First-principles data

NaCa3SbO6 (R-3c) by r2SCAN + SOC -> valence spin splitting 0.00 meV, valence spin splitting coefficient α 0.00 eV Å, conduction spin splitting 0.00 meV, conduction spin splitting coefficient α 0.00 eV Å
Sr3Ca3As4P2 (P-62m) by r2SCAN + SOC -> valence spin splitting 0.00 meV, conduction spin splitting 0.00 meV